According to r2SCAN meta-GGA, the (10-10) surface of Mg1 O2 Zn1 [R-3m] (5.2 Å film) has a mean NN distance of 1.915 angstrom, a film thickness (nucleus to nucleus) of 6.267 angstrom and a shortest interatomic distance of 1.759 angstrom.